{"formula": "mono-H-terminated Si(100)-(2×1) (one H bonded to each dimer atom)", "case": "etch step (*Si)SiF3 + H2O2(g) → *Si(OH) + SiF3(OH)(g) (H2O2 breaking the last Si-Si back bond; once the site has reacted with 2 HF), 1.18 nm² cell", "xc": "HSE06-D3(BJ)//r2SCAN+rVV10", "remark": "not checked against measurements", "initial-state adsorption energy E_ads (negative values indicate binding) [eV]": -0.30, "reaction energy at infinite separation of both reactants and products [eV]": -4.97}
{"formula": "α-cristobalite SiO2(101) with 4.9 single silanols per nm²", "case": "reaction O-H* + Hf(OiPr)4 → O-Hf(OiPr)3* + iPrOH (first ligand exchange), 1.63 nm² cell", "xc": "HSE06-D3(BJ)//r2SCAN+rVV10", "remark": "not checked against measurements", "binding energy before reaction (negative if bound) [eV]": -1.64, "E_rxn (separated products vs. separated reactants) [eV]": -1.43, "reaction energy ΔE, separated reactants → adsorbed products (before desorption) [eV]": -2.21, "energy cost of desorbing the gaseous product from the surface [eV]": 0.77}
{"formula": "clean Ge-terminated Si(001)-(2×1) (three Ge layers)", "case": "reaction Si2H6(g) → Si2H5* + H* (dissociative adsorption) at the two atoms of one dimer (bare Ge and bare Ge), 2.36 nm² cell", "xc": "rev-vdW-DF2//r2SCAN+rVV10", "remark": "not checked against measurements", "binding energy before reaction (negative if bound) [eV]": -0.46, "energy of reaction, from isolated reactants to product [eV]": -1.35}
{"formula": "otherwise H-covered 4H-SiC(0001)", "case": "reaction SiHCl3(g) → SiCl3* + H* (dissociative adsorption) at two neighbouring top atoms (bare Si and bare Si), 0.98 nm² cell", "xc": "rev-vdW-DF2//r2SCAN+rVV10", "remark": "not checked against measurements; its electronic state is in doubt", "binding energy before reaction (negative if bound) [eV]": -0.34, "energy of reaction, from isolated reactants to product [eV]": -2.73}